Y3Cu3Sb4 [I-43d] | r2SCAN, harmonic | r²SCAN average force constant of antimony 121 N/m